With DFT-PBEsol, we obtain for Zn diffusion along the coincidence interface of Cu(111) with Ta-terminated WC-type TaN(0001) (matched at 4:3 surface cells, rotated by 30°, TaN strained by -0.6% and -0.6%) (remark: the same calculation in r2SCAN missed its lab check; an idealized interface; may depend on the cell's width) a migration energy of the Zn–vacancy pair on Cu sites along [-101] of 0.63 eV and a migration energy of the Zn–vacancy pair on Cu sites along [1-21] of 0.63 eV.